Calculated properties

HfZrO4 (No. 7), (W_Hf + F_O) complex, polar orthorhombic phase, Hf and Zr in alternate (001) planes, charge 0, spin 3/2, on the O site with 2 Hf and 1 Zr at a mean 2.11 Å, about C1 symmetry, nucleus: Zr with 7 O at 2.04 to 2.25 Å, 3.35 Å from the atom with the most spin / r2SCAN on HSE06 geometries (remark: hardly checked against measurements for such a metal; the isotropic part lacks core polarization; in a test radical the isotropic part was over 25% off the all-electron value) / ⁹¹Zr anisotropic hyperfine coupling constant b (A∥ = a + 2b) 0.31 MHz
(SH + H)/Ge(100)-(2×1) with one pair on every dimer and all pairs oriented alike along the row, band of the S-H stretch of weakly hydrogen-bonded SH bonded to Ge (one mode per cell) at the reacting site after the step S-H* + SiMe3(NMe2) → S-SiMe3* + HNMe2, 1.3 nm² surface cell / rev-vdW-DF2 (remark: not checked against measurements; the product may have lower forms) / IR band intensity per simulation cell (electric field along the surface normal) 1.4 km/mol